Computed values

Within r²SCAN, a strontium atom occupying a hafnium lattice site (Sr(Hf)) in monoclinic hafnia (total magnetic moment 2 μB for q = +2 and 1 μB for q = +1, metastable configuration at q = +1) (remark: one charge would lose its carrier to a band; such energies were too low in their lab check) is found to have a vertical photoluminescence energy for electron capture at charge +2 of 3.69 eV.

Within HSE, a carbon atom occupying an oxygen lattice site (C(O)) in alpha-quartz silicon dioxide (#154) (spin magnetic moments of 2 and 1 μB in charge states 0 and -1, respectively) (remark: such energies were too low in their lab check) is found to have a vertical photoluminescence energy for electron capture at charge 0 of 1.40 eV, a vertical photoionisation energy for electron release from charge state -1 of 4.04 eV, a vertical photoluminescence energy for hole capture at charge -1 of 3.78 eV and a vertical photoionisation energy for hole release from charge state 0 of 6.42 eV.

A hydrogen interstitial next to a phosphorus atom occupying a silicon lattice site (H(i)–P(Si)) in 4H-silicon carbide (Si_h site, net magnetic moment 1 μB at q = +1 and 0 μB at q = 0, not the lowest-energy form but a metastable one at q = +1) was studied in HISS (remark: one charge is never the lowest (negative U); such values missed their lab check), where its vertical photoluminescence energy for electron capture at charge +1 equals 1.81 eV, its vertical photoionisation energy for electron release from charge state 0 equals 3.65 eV and its vertical photoionisation energy for hole release from charge state +1 equals 1.87 eV.

Within HISS, Ag on Si's site in beta-Si3N4 (P63/m) (net spin 4 μB at charge +1 and 3 μB at charge 0) (remark: the spin is unsure; such values missed their lab check) is found to have a vertical photoluminescence energy for electron capture at charge +1 of 5.22 eV, a vertical photoionisation energy for electron release from charge state 0 of 6.61 eV and a vertical photoionisation energy for hole release from charge state +1 of 1.41 eV.